DFT (LDA) predicts that the (110) face of ordered Sc0.5In0.5N (space group P4/mmm, No. 123) (4.6 Å film) has an electron affinity of 3.94 eV. DFT-PBE gives the (11-20) face of BaAg2S2 (space group P-3m1, No. 164) (6.5 Å film) an electron affinity of 2.74 eV. r2SCAN+D3(BJ) gives the (11-20) face of LiCuS (space group P6_3/mmc, No. 194) (9.7 Å film) an electron affinity of 3.09 eV. DFT (r2SCAN) predicts that the (100) face of ordered Hf0.5Zr0.5S2 (space group I-4m2, No. 119) (10.1 Å film) has an electron affinity of 5.07 eV. DFT (r2SCAN) predicts that the (010) face of GaAl3PAs3 (space group Cm, No. 8) (4.0 Å film) has an electron affinity of 3.65 eV. DFT-PBEsol predicts that the (11-20) face of In2AlPSb2 (space group P3m1, No. 156) (4.4 Å film) has an electron affinity of 3.74 eV. DFT (LDA) predicts that the (11-20) face of KCaCO3F (space group P-6m2, No. 187) (12.9 Å film) has an electron affinity of 2.21 eV. DFT-PBE gives the (001) face of high-temperature clinoenstatite (MgSiO3) (5.0 Å film) an electron affinity of 2.54 eV. PBE0@PBE gives a nanosheet of WMoS3Se (space group Cm, No. 8) (1 layer) (remark: doubtful) an electron affinity of 3.38 eV. HSEsol gives a nanosheet of SnSSe (space group P3m1, No. 156) (3 layers) (remark: doubtful) an electron affinity of 5.48 eV. HSE06@PBE gives the (111) face of diamond cubic Si (9.4 Å film, hydrogen-capped) an electron affinity of 3.41 eV. DFT-PBE predicts that the (001) face of monoclinic HfO2 (10.5 Å film) has an electron affinity of 2.82 eV. When HfO2 (phase not stated) is measured, the electron affinity is 2.7 eV.